Computed values

1. the reaction NH3* → NH2* + H* on Ru/Si-terminated CsCl-type RuSi(110): harmonic transition-state theory on rev-vdW-DF2 (remark: this method missed its lab check on barriers) base-10 logarithm of the forward reaction rate constant in s⁻¹ at 200 °C -1.0, base-10 logarithm of the forward reaction rate constant in s⁻¹ at 300 °C 1.3, base-10 logarithm of the forward reaction rate constant in s⁻¹ at 400 °C 3.0, log10 of the reverse rate coefficient in s⁻¹ per surface site at 300 °C, for unit coverages of the reacting species 5.1, log10 of the reactive sticking probability at 300 °C -6.0
2. gas-phase reaction [Ga(NEtMe)3]2 → 2 Ga(NEtMe)3: a collision-limit estimate on ωB97M(2)//PBE0-D3(BJ) (remark: not checked against measurements) maximum possible log10 k∞ at 200 °C, k∞ in s⁻¹ 3.4, maximum possible log10 k∞ at 300 °C, k∞ in s⁻¹ 6.6, maximum possible log10 k∞ at 400 °C, k∞ in s⁻¹ 8.8
3. Mg at the Rh/α-Al2O3 coincidence phase boundary, (111) plane of Rh against the Al-terminated (0001) plane of α-Al2O3, interfacial solute density of one atom per 0.75 nm², 3:1 surface cells in coincidence at 30°, Al2O3 side strained by -2.2% and -2.2%: r2SCAN (remark: this method missed its lab check; an idealized interface, with no sites tried inside the Al2O3; the cell's two interfaces act on each other across the thin layer; a lower structure may exist; a lower, rearranged form isn't counted; the host has moments that may be an artifact) change in ideal work of separation per segregant atom, Rice-Wang thermodynamic model, segregant on the Rh fracture surface (negative if embrittling) -0.24 eV, W_sep(segregated) − W_sep(clean), solute on the Rh free surface -0.05 J m⁻²
4. amorphous indium-zinc oxide (5:1 In:Zn), O atom (bonded to 4 In at 2.09 to 2.36 Å), quenched, defect-free, sample ID 1: LAK on r2SCAN geometries (remark: such values missed their lab check; a learned potential made the glass) ¹⁷O NMR quadrupolar coupling parameter C_Q 2.12 MHz
5. rutile TiO2 with 1 Al for Ti and 1 interstitial H in 8 formula units, lowest arrangement found, (110) film at 0% biaxial strain, space group P1: LDA (remark: not checked against measurements) theoretical band gap 2.15 eV
6. polar orthorhombic (Pca21) ZrO2 with Mg on 3.12% of the cation sites and Mo on 3.12% of the cation sites, zero stress, one Zr30MgMoO64 special quasirandom structure (SQS): PBEsol (remark: not checked against measurements) average ion-clamped dielectric constant ε∞ 5.62
7. gas-phase reaction Ru(nacnac)2 → Ru(nacnac) + nacnac, nacnac: N,N'-dimethyl-2,4-pentanediiminato: ωB97M(2)//PBE0-D3(BJ) (remark: not checked against measurements; a ground state's spin is unsure) BDE_298 455.9 kJ mol⁻¹
8. RhO(chd) adsorbed on Rh(211), chd: 1,3-cyclohexadiene: rev-vdW-DF2 (remark: this method missed its lab check) formation energy relative to Rh(s), CH4(g), H2O(g) and H2(g) 4.54 eV